ZrCoPd₂ (space group #193) by r2SCAN meta-GGA → theoretical band gap 0.0 eV
SiOS (space group #24) by r²SCAN+rVV10 → shear modulus 31 GPa, Young's modulus 72 GPa
YAu₃S₃ (space group #57) by r²SCAN+rVV10 → magnetic moment 0.0 μB/atom
Ba₃SrCu₂Se₄ (space group #1) by r2SCAN meta-GGA → density 5.10 g/cm³, energy above competing phases 61 meV/atom, cohesive energy 4.43 eV/atom, states at Fermi level 0.06 per eV per atom
InGaSb₄ (space group #8) by r²SCAN+rVV10 → formation energy -0.1 eV/atom
Ba₃YInSb₄ (space group #58) by HSE06 hybrid DFT → theoretical least direct gap 0.82 eV, density 5.33 g/cm³
Ba₂SrSeO₆ (210) surface (space group #225) by r2SCAN meta-GGA → surface energy 1.0 J/m2
LiFeSe₂ (space group #8) by r²SCAN+rVV10 → density 4.04 g/cm³, energy above competing phases 38 meV/atom, cohesive energy 3.72 eV/atom